{"formula": "interstitial H in amorphous In2O3 (in cells of 150 atoms)", "xc": "r²SCAN", "remark": "a learned potential made the glass; not checked against measurements; the RPA puts such levels lower in energy; some of its traps are shallow in r2SCAN, and may ionise in a larger cell", "SD over samples of the (+1/-1) charge-transition level between the most stable sites of each charge [eV]": 0.26}
{"formula": "interstitial H in amorphous In-Si oxide (In:Si = 5:1)", "xc": "HSE", "remark": "a learned potential made the glass; not checked against measurements; the RPA puts such levels lower in energy; some of its traps are shallow in r2SCAN, and may ionise in a larger cell", "SD over samples of the (+1/-1) charge-transition level between the most stable sites of each charge [eV]": 0.10}
{"formula": "H at an interstitial site in amorphous In-Hf oxide (In:Hf = 5:1 at. ratio)", "xc": "DD-PBE0", "remark": "a learned potential made the glass; not checked against measurements; some of its traps are shallow in r2SCAN, and may ionise in a larger cell", "SD over samples of the (+1/-1) charge-transition level between the most stable sites of each charge [eV]": 0.22}
{"formula": "O-vacancy defect in a-In-Ga-Zn-O of metal composition In:Ga:Zn = 2:1:2 (atomic)", "xc": "HSE", "remark": "a learned potential made the glass; not checked against measurements; the RPA puts such levels lower in energy", "SD over samples of the (+2/0) charge-transition level between the most stable sites of each charge [eV]": 0.17}